{"compound": "BaFe2Ge2O8", "space_group": "P-3c1", "method": "PBE+U", "lattice constant a [Å]": 5.587, "lattice parameter c [Å]": 16.54}
{"compound": "In4Ga3P6As", "space_group": "Cm", "system": "strained +3.38% in shear between [010] and [100]", "method": "HSE06", "theoretical smallest valence-to-conduction band gap at the same k-point [eV]": 1.489}